Calculated properties

r2SCAN+rVV10 gives a random alloy of PbSe0.378S0.622 (Fm-3m) a mixing enthalpy of 5.4 meV per atom, an interaction parameter Ω of 0.046 eV per shared site, a theoretical density of 7.83 g/cc and a volume expansion relative to Vegard's rule of 0.1 %.
r²SCAN predicts that a random alloy of Ca0.108Mg0.892O (Fm-3m) has a mixing enthalpy of 48.9 meV per atom, an interaction parameter Ω of 1.018 eV per shared site, a theoretical density of 3.56 g/cc and a volume expansion relative to Vegard's rule of 0.9 %.
r²SCAN gives a random alloy of Al0.75Pd0.25F3 (R-3c) a mixing enthalpy of 39.1 meV per atom, an interaction parameter Ω of 0.834 eV per shared site, a net spin magnetic moment per atom of 0.06 μ_B/atom, a theoretical density of 3.88 g/cc and a volume expansion relative to Vegard's rule of -1.4 %.
r2SCAN+rVV10 gives a disordered solid solution of Sn0.359Mo0.641S2 (R3m) a mixing enthalpy of 161.1 meV per atom, an interaction parameter Ω of 2.101 eV per shared site, a theoretical density of 4.68 g/cc and a volume expansion relative to Vegard's rule of 1.6 %.
r²SCAN predicts that a disordered solid solution of Fe1.5Ni1.5Ge (Pm-3m) has a mixing enthalpy of 51.9 meV per atom, an interaction parameter Ω of 0.277 eV per shared site, a net spin magnetic moment per atom of 1.05 μ_B/atom, a theoretical density of 8.65 g/cc and a volume expansion relative to Vegard's rule of 0.7 %.
r²SCAN gives a disordered solid solution of Ag0.375Cu0.625AlS2 (I-42d) a mixing enthalpy of 13.0 meV per atom, an interaction parameter Ω of 0.221 eV per shared site, a theoretical density of 3.67 g/cc and a volume expansion relative to Vegard's rule of -0.2 %.
r2SCAN+rVV10 gives a disordered solid solution of Cr0.5Bi1.5S3 (P1) (remark: The cell didn't keep the structure that is given, since its atoms moved up to 1.3 Å from their sites, so its values are those of a distorted form) a mixing enthalpy of 48.6 meV per atom, an interaction parameter Ω of 0.647 eV per shared site, a net spin magnetic moment per atom of 0.30 μ_B/atom, a theoretical density of 6.02 g/cc and a volume expansion relative to Vegard's rule of 1.9 %.
r²SCAN gives a disordered solid solution of Rh0.75Ir0.25Ge (Pnma) a mixing enthalpy of -4.4 meV per atom, an interaction parameter Ω of -0.047 eV per shared site, a theoretical density of 10.79 g/cc and a volume expansion relative to Vegard's rule of -0.2 %.
r2SCAN+rVV10 gives a disordered solid solution of In2Se2.889O0.111 (P6_1) a mixing enthalpy of 6.1 meV per atom, an interaction parameter Ω of 0.284 eV per shared site, a theoretical density of 5.37 g/cc and a volume expansion relative to Vegard's rule of -0.1 %.
r²SCAN gives a disordered solid solution of Ga0.883In0.117N (P6_3mc) a mixing enthalpy of 19.8 meV per atom, an interaction parameter Ω of 0.383 eV per shared site, a theoretical density of 6.26 g/cc and a volume expansion relative to Vegard's rule of -0.1 %.
r2SCAN+U gives a disordered solid solution of LaSc0.875Ti0.125O3 (Pnma) a mixing enthalpy of 1.4 meV per atom, an interaction parameter Ω of 0.063 eV per shared site, a theoretical density of 5.83 g/cc and a volume expansion relative to Vegard's rule of 0.0 %.
r²SCAN predicts that a disordered solid solution of Bi1.8Lu0.2Sn2O7 (Fd-3m) (remark: The cell didn't keep the structure that is given, since the atoms of one kind of site moved 0.35 Å together, so its values are those of a distorted form) has a mixing enthalpy of -17.2 meV per atom, an interaction parameter Ω of -1.051 eV per shared site, a theoretical density of 8.29 g/cc and a volume expansion relative to Vegard's rule of 2.6 %.
r2SCAN+rVV10 predicts that a disordered solid solution of InSb0.756As0.244 (F-43m) has a mixing enthalpy of 11.9 meV per atom, an interaction parameter Ω of 0.129 eV per shared site, a theoretical density of 5.67 g/cc and a volume expansion relative to Vegard's rule of -0.1 %.
r²SCAN gives a disordered solid solution of TaCrAlC (P6_3/mmc) a mixing enthalpy of 57.5 meV per atom, an interaction parameter Ω of 0.460 eV per shared site, a theoretical density of 8.62 g/cc and a volume expansion relative to Vegard's rule of 3.0 %.
r²SCAN gives a disordered solid solution of BaAl2Ge0.5Si1.5 (I4/mmm) a mixing enthalpy of -0.1 meV per atom, an interaction parameter Ω of -0.001 eV per shared site, a theoretical density of 3.85 g/cc and a volume expansion relative to Vegard's rule of 0.2 %.
r²SCAN predicts that a disordered solid solution of Mg0.625Zn0.375Al2O4 (Fd-3m) has a mixing enthalpy of -0.7 meV per atom, an interaction parameter Ω of -0.022 eV per shared site, a theoretical density of 3.97 g/cc and a volume expansion relative to Vegard's rule of 0.0 %.
r²SCAN predicts that a disordered solid solution of Pd0.25Pt0.75Ge (Pnma) has a mixing enthalpy of -8.5 meV per atom, an interaction parameter Ω of -0.090 eV per shared site, a theoretical density of 12.46 g/cc and a volume expansion relative to Vegard's rule of 0.0 %.
r²SCAN predicts that a disordered solid solution of Ti0.375Al0.625N (P6_3mc) has a mixing enthalpy of 224.9 meV per atom, an interaction parameter Ω of 1.919 eV per shared site, a net spin magnetic moment per atom of 0.06 μ_B/atom, a theoretical density of 3.73 g/cc and a volume expansion relative to Vegard's rule of 1.3 %.
r2SCAN+rVV10 predicts that a disordered solid solution of Ca0.514Pb0.486Te (Fm-3m) has a mixing enthalpy of 14.7 meV per atom, an interaction parameter Ω of 0.118 eV per shared site, a theoretical density of 6.22 g/cc and a volume expansion relative to Vegard's rule of 0.6 %.
r²SCAN predicts that a disordered solid solution of LaLuO3 (Ia-3) has a mixing enthalpy of 42.5 meV per atom, an interaction parameter Ω of 0.425 eV per shared site, a theoretical density of 7.51 g/cc and a volume expansion relative to Vegard's rule of -0.3 %.
r²SCAN gives a disordered solid solution of CuGaSe1.792S0.208 (I-42d) a mixing enthalpy of 2.6 meV per atom, an interaction parameter Ω of 0.056 eV per shared site, a theoretical density of 5.45 g/cc and a volume expansion relative to Vegard's rule of 0.0 %.
r2SCAN+U predicts that a random alloy of Ca0.75Sr0.25V4O9 (P4/n) has a mixing enthalpy of 1.6 meV per atom, an interaction parameter Ω of 0.119 eV per shared site, a net spin magnetic moment per atom of 0.00 μ_B/atom, a theoretical density of 3.79 g/cc and a volume expansion relative to Vegard's rule of -0.5 %.
r²SCAN gives a random alloy of AgGaS1.792Se0.208 (I-42d) a mixing enthalpy of 2.1 meV per atom, an interaction parameter Ω of 0.044 eV per shared site, a theoretical density of 4.78 g/cc and a volume expansion relative to Vegard's rule of -0.1 %.
r²SCAN gives a disordered solid solution of Zr0.75Y0.25B12 (Fm-3m) a mixing enthalpy of -0.2 meV per atom, an interaction parameter Ω of -0.014 eV per shared site, a theoretical density of 3.59 g/cc and a volume expansion relative to Vegard's rule of 0.0 %.